{"formula": "Be8Se7O", "sg": "P3m1", "xc": "DD-RSH-CAM", "median energy of the optical transitions [eV]": 7.983}
{"formula": "AgCuMnS₄Si", "sg": "I4̄", "xc": "BEEF-vdW", "remark": "doubtful", "hole mass (harmonic mean over directions) [m_e]": 0.564}
{"formula": "L12 Tl₃U", "experiment": "ordered moment = 1.6 μB (AuCu3 type, for U, 4.2 K, neutron diffraction)", "xc": "PBEsol", "density of states within about 0.4 eV of the Fermi level [states/eV per atom]": 1.647, "largest spin moment on one atom [μB]": 2.572}
{"formula": "Ba2Cu2O3", "case": "(100) film, about 13 Å thick (on the ordered crystal's own axes), with Pb for the outermost Ba", "xc": "LDA", "electron affinity [eV]": 3.63}
{"formula": "Co₂CuY₅", "sg": "Fmmm", "case": "neutral antisite Cu on the Co sublattice, supercell size: 32 atoms", "xc": "HSE06", "density of states within about 0.4 eV of the Fermi level [states/eV per atom]": 0.801}
{"formula": "Hf₂Rh₅V", "sg": "Pbam", "xc": "TASK", "density of states within about 0.4 eV of the Fermi level [states/eV per atom]": 0.603}
{"formula": "AuPSr", "sg": "I4₁md", "xc": "PBEsol", "remark": "without LO-TO splitting", "highest zone-center phonon [cm-1]": 309}
{"formula": "Cu₁₃Ni₂(100) surface", "sg": "P1̄", "case": "film thickness 8.1 Å", "xc": "HSE06", "work function [eV]": 4.43}
{"formula": "NbNi", "sg": "P4/mmm", "case": "(110) surface, 13.4 Å film", "xc": "r2SCAN", "mean distance to the nearest neighbour [Å]": 2.643, "distance between the film's outermost nuclei [Å]": 11.57, "shortest distance between two atoms [Å]": 2.567}
{"formula": "BrCs₄H₃", "sg": "Pmmm", "case": "neutral Cs vacancy (site 1 of 3), supercell size: 32 atoms", "xc": "PBEsol", "net spin moment of the cell [μB]": 1, "largest spin moment on one atom [μB]": 0.130}
{"formula": "K2TcCl6", "case": "(111) film, about 11 Å thick, with Ag for the outermost K", "xc": "LDA", "computed band gap [eV]": 0.00}
{"formula": "Bi₂Fe₄O₈S", "sg": "Pm", "case": "intermediate defect pair", "xc": "PBEsol", "remark": "not the ground state; doubtful: the moment doesn't fit the electron count, so bands are partly filled on this k-mesh", "density of states within about 0.4 eV of the Fermi level [states/eV per atom]": 0.640, "spin polarisation near the Fermi level [%]": -51.36, "net spin moment of the cell [μB]": 21.23, "largest spin moment on one atom [μB]": 3.332}
{"formula": "BaCuZn₂", "sg": "R3m", "xc": "r2SCAN", "volume [Å³/atom]": 23.5}
{"formula": "Fe₅NiPd₂Pt₂", "sg": "P4mm", "xc": "PBEsol", "lowest optical phonon at the zone centre (negative if imaginary) [cm⁻¹]": 53.60}
{"formula": "BCuSe₄Zn₂", "sg": "C2", "xc": "PBEsol", "volume [Å³/atom]": 19.3}
{"formula": "Fe3Pt6MnNi2", "sg": "C2/m", "xc": "PBEsol+DMFT", "remark": "not the ground state", "computed band gap [eV]": 0.00}